First-principles data

compound & case & method & remark & result \\
\hline
dissociation step *MoO$_{2}$(C$_{2}$H$_{4}$)Cl → *MoO$_{2}$Cl + *C$_{2}$H$_{4}$ on the (110) facet of Mo & - & harmonic transition-state theory on rev-vdW-DF2 & this method missed its lab check on barriers & log₁₀ of the forward rate constant k$_{f}$ (s⁻¹) at 200 °C 4.5; log₁₀ of the forward rate constant k$_{f}$ (s⁻¹) at 300 °C 6.1; log₁₀ of the forward rate constant k$_{f}$ (s⁻¹) at 400 °C 7.2; log10 of the backward rate constant in site⁻¹ s⁻¹ at 300 °C and unit coverages 3.8 \\
reaction Mo(N(CH3)2)4* → Mo(N(CH3)2)3* + N(CH3)2* on Si-terminated tetragonal MoSi2(112) precovered with 15.7 Si per nm² & periodic surface cell of 1.65 square nanometres & harmonic transition-state theory on RPBE//rev-vdW-DF2 & the surface itself rearranges; the layer rearranges into a lower form than its reference; an adsorbed state may be short-lived; the barrier may be too high, as the path starts above the reactants' lowest state; the search may have missed a lower arrangement of the layer; the layer is metastable & log₁₀ of the forward rate constant k$_{f}$ (s⁻¹) at 200 °C 7.3; log₁₀ of the forward rate constant k$_{f}$ (s⁻¹) at 300 °C 8.4; log₁₀ of the forward rate constant k$_{f}$ (s⁻¹) at 400 °C 9.1 \\
the reaction TiNBr2* → TiBr2* + N* on N/Ti-terminated TiN(100) & - & harmonic transition-state theory on rev-vdW-DF2 & this method missed its lab check on barriers & log₁₀ of the forward rate constant k$_{f}$ (s⁻¹) at 200 °C -17.5; log₁₀ of the forward rate constant k$_{f}$ (s⁻¹) at 300 °C -12.2; log₁₀ of the forward rate constant k$_{f}$ (s⁻¹) at 400 °C -8.5; log10 of the backward rate constant in site⁻¹ s⁻¹ at 300 °C and unit coverages 11.4 \\
loss of one H atom from adsorbed COOH to the Rh(211) surface, leaving CO$_{2}$* and H* & - & harmonic transition-state theory on rev-vdW-DF2 & this method missed its lab check on barriers & log₁₀ of the forward rate constant k$_{f}$ (s⁻¹) at 200 °C 6.2; log₁₀ of the forward rate constant k$_{f}$ (s⁻¹) at 300 °C 7.5; log₁₀ of the forward rate constant k$_{f}$ (s⁻¹) at 400 °C 8.3; log10 of the backward rate constant in site⁻¹ s⁻¹ at 300 °C and unit coverages 4.7 \\
loss of one H atom from adsorbed Ru(CH$_{3}$) to the Ru(0001) surface, leaving Ru(CH$_{2}$)* and H* & - & harmonic transition-state theory on optB88-vdW//rev-vdW-DF2 & the same calculation in rev-vdW-DF2 missed its lab check on barriers & log₁₀ of the forward rate constant k$_{f}$ (s⁻¹) at 200 °C 6.0; log₁₀ of the forward rate constant k$_{f}$ (s⁻¹) at 300 °C 6.9; log₁₀ of the forward rate constant k$_{f}$ (s⁻¹) at 400 °C 7.6; log10 of the backward rate constant in site⁻¹ s⁻¹ at 300 °C and unit coverages 7.8 \\
loss of one O atom from adsorbed IrO$_{2}$ to the Ir(211) surface, leaving IrO* and O* & - & harmonic transition-state theory on rev-vdW-DF2 & this method missed its lab check on barriers & log₁₀ of the forward rate constant k$_{f}$ (s⁻¹) at 200 °C 9.4; log₁₀ of the forward rate constant k$_{f}$ (s⁻¹) at 300 °C 10.1; log₁₀ of the forward rate constant k$_{f}$ (s⁻¹) at 400 °C 10.6; log10 of the backward rate constant in site⁻¹ s⁻¹ at 300 °C and unit coverages 1.7 \\
reaction Rh(C2H4)(Cp)* → Rh(Cp)* + C2H4* on Al/Rh-terminated RhAl(110) & - & harmonic transition-state theory on RPBE//rev-vdW-DF2 & no saddle, as the path falls straight to the products & log₁₀ of the forward rate constant k$_{f}$ (s⁻¹) at 200 °C 9.7; log₁₀ of the forward rate constant k$_{f}$ (s⁻¹) at 300 °C 10.4; log₁₀ of the forward rate constant k$_{f}$ (s⁻¹) at 400 °C 10.8; log10 of the backward rate constant in site⁻¹ s⁻¹ at 300 °C and unit coverages 1.2 \\
the reaction (CH3)2NNH2* → N(CH3)2* + NH2* on Mo/N-terminated β-Mo2N(001) & - & harmonic transition-state theory on rev-vdW-DF2 & this method missed its lab check on barriers & log₁₀ of the forward rate constant k$_{f}$ (s⁻¹) at 200 °C 11.6; log₁₀ of the forward rate constant k$_{f}$ (s⁻¹) at 300 °C 11.9; log₁₀ of the forward rate constant k$_{f}$ (s⁻¹) at 400 °C 12.1; log10 of the backward rate constant in site⁻¹ s⁻¹ at 300 °C and unit coverages -4.9; base-10 logarithm of the reactive sticking coefficient at 300 °C 0.0 \\
reaction Al(CH3CH(CH3)O)(C2H5)2* → Al(CH3CH(CH3)O)(C2H5)* + C2H5* on Al-terminated γ-TiAl(110) & - & harmonic transition-state theory on optB88-vdW//rev-vdW-DF2 & the same calculation in rev-vdW-DF2 missed its lab check on barriers & log₁₀ of the forward rate constant k$_{f}$ (s⁻¹) at 200 °C 12.3; log₁₀ of the forward rate constant k$_{f}$ (s⁻¹) at 300 °C 12.4; log₁₀ of the forward rate constant k$_{f}$ (s⁻¹) at 400 °C 12.4; log10 of the backward rate constant in site⁻¹ s⁻¹ at 300 °C and unit coverages 10.8; base-10 logarithm of the reactive sticking coefficient at 300 °C 0.0 \\
step from NH$_{3}$* + F* to NH$_{2}$* + HF* on the C49-TiSi$_{2}$(021) slab terminated by silicon (axes chosen so that b > c > a) & - & harmonic transition-state theory on rev-vdW-DF2 & this method missed its lab check on barriers & log10 of the forward rate constant in s⁻¹ at 200 °C, per site at unit coverages 4.0; log10 of the forward rate constant in s⁻¹ at 300 °C, per site at unit coverages 5.5; log10 of the forward rate constant in s⁻¹ at 400 °C, per site at unit coverages 6.7; log10 of the backward rate constant in site⁻¹ s⁻¹ at 300 °C and unit coverages 7.8 \\
reaction WOCl$_{4}$* + H* → WOCl$_{3}$* + HCl* on Si-terminated tetragonal WSi$_{2}$(112) & - & harmonic transition-state theory on r2SCAN+rVV10//rev-vdW-DF2 & the same calculation in rev-vdW-DF2 missed its lab check on barriers; the saddle is only one stage's, and another may be higher; a lower path, on which other bonds change too, may exist; the barrier may be far too high, as the path may not begin at the reactant's lowest pose; DFT didn't follow the whole path & log10 of the forward rate constant in s⁻¹ at 200 °C, per site at unit coverages -9.4; log10 of the forward rate constant in s⁻¹ at 300 °C, per site at unit coverages -5.5; log10 of the forward rate constant in s⁻¹ at 400 °C, per site at unit coverages -2.7 \\
the reaction CH3N(CH)CH3* → CH3N(C)CH3* + H* on Cu(111) & - & harmonic transition-state theory on r2SCAN+rVV10//rev-vdW-DF2 & the same calculation in rev-vdW-DF2 missed its lab check on barriers & log₁₀ of the forward rate constant k$_{f}$ (s⁻¹) at 200 °C 8.2; log₁₀ of the forward rate constant k$_{f}$ (s⁻¹) at 300 °C 9.0; log₁₀ of the forward rate constant k$_{f}$ (s⁻¹) at 400 °C 9.6; log10 of the backward rate constant in site⁻¹ s⁻¹ at 300 °C and unit coverages 6.6 \\